DFT results

AgCuZn2 [R-3m], (11-20) surface, 4.1 Å film
functional: DFT-PBEsol
work function: 4.0 eV

monoclinic Sr2CuGe2 [C2/m], (010) facet, slab thickness = 8.7 Å
functional: DFT-HSE06
calculated band gap: 0.0 eV

hexagonal SrAu6Ga4 [P-6m2], Sn-on-Ga substitution (SnGa) (9-fold site), 1 out of 12
functional: DFT-PBEsol
density of states within about 0.4 eV of the Fermi level: 0.329 states/eV per atom

orthorhombic MgZnSiO4 [Pmc21], neutral Zn-on-Mg antisite (ZnMg), 28-site supercell, all Δμ = 0 relative to the elemental phases
functional: DFT-PBEsol
formation energy: 2.8 eV

Y2CrAgC [P4/mmm], Mg substituting for Ag, 1 in 6
functional: DFT-PBEsol
density of states within about 0.4 eV of the Fermi level: 0.585 states/eV per atom
spin polarisation near the Fermi level: -18.63 %
net spin moment of the cell: 13.64 μB
largest spin moment on one atom: 1.956 μB

orthorhombic MnFeZnAl [Pmmm]
functional: PBEsol+SOC
density of states within about 0.4 eV of the Fermi level: 0.646 states/eV per atom
largest spin moment on one atom: 2.752 μB
largest orbital moment on one atom, in size: 0.059 μB

hexagonal NbNi7 [P-6m2], Al-on-Ni substitution (AlNi) (site 3 of 3), 1 out of 21
functional: DFT-HSE06
substitution energy: -1.6 eV

tetragonal MgTi4Rh5 [P4/mmm]
functional: DFT-PBEsol
remark: without LO-TO splitting
highest zone-center phonon frequency: 335 cm⁻¹

tetragonal MoFePtNi [I-4m2], (100) facet, slab thickness = 5.4 Å
functional: DFT-r2SCAN
mean distance to the nearest neighbour: 2.567 Å
distance between the film's outermost nuclei: 3.716 Å
shortest distance between two atoms: 2.535 Å

hexagonal CePdCd [P-62m]
functional: PET-OMat-S (machine-learned potential)
volume: 23 Å³ per atom

monoclinic AlIn3N3As [Pm]
functional: DFT-HSE06
density of states within about 0.4 eV of the Fermi level: 0.055 states/eV per atom

monoclinic Ag4CuNiAl2Te8 [C2]
functional: SOGGA
density of states within about 0.4 eV of the Fermi level: 0.583 states/eV per atom

Ga2Se5 [C2/m], sheet, 2 layers
functional: HSE06+D3
calculated band gap: 2.2 eV

orthorhombic TeSe [P212121], (001) facet, slab thickness = 16.8 Å
functional: DFT-PBEsol
electron affinity: 4.2 eV

monoclinic Ca2GaAl2 [C2/m], neutral Ga-on-Al antisite (GaAl) (9-fold site), 30-site supercell, all Δμ = 0 relative to the elemental phases
functional: DFT-HSE06
remark: doubtful: it includes the strain energy of another functional's geometry
formation energy: -0.5 eV

SrSiO3 [P-1], K substituting for Sr (site 3 of 3), 1 in 6
functional: r2SCAN+rVV10
net spin moment of the cell: 1 μB
largest spin moment on one atom: 0.270 μB

Cd2SSe [P-1], neutral Se vacancy (site 2 of 2), 36-atom cell
functional: SG4
calculated gap between filled and empty levels: 0.000 eV

Au2InSn, (11-20) slab, roughly 8 angstroms thick, using the ordered phase's crystallographic axes
functional: DFT-PBEsol
density of states within about 0.2 eV of the Fermi level: 0.390 states/eV per atom

rhombohedral PtBi2Se [R-3m], Cl-on-Se substitution (ClSe), 1 out of 7
functional: DFT-HSE06
remark: doubtful
substitution energy: -0.8 eV

MgV2O5 [Cmcm], Cd substituting for V, 8.33% Cd
functional: DFT-PBEsol
net spin moment of the cell: 9 μB
largest spin moment on one atom: 0.720 μB

tetragonal Sc2AgAl2 [P4/mbm], neutral Ag vacancy (VAg), 30-site supercell, all Δμ = 0 relative to the elemental phases
functional: mBEEF
remark: doubtful: it includes the strain energy of another functional's geometry
formation energy: 2.1 eV

monoclinic SrIrO4 [C2/c], (001) facet, slab thickness = 7.6 Å
functional: MGGAC
density of states within about 0.2 eV of the Fermi level: 0.656 states/eV per atom

tetragonal NbW [P4/nmm], (100) facet, slab thickness = 11.3 Å
functional: r2SCAN+SOC
work function: 4.6 eV

monoclinic In4Ga3P3As4 [Cm], Zn-on-In substitution (ZnIn) (next to 3 As and 1 P), 1 out of 12
functional: PET-OMat-S (machine-learned potential)
substitution energy: 0.1 eV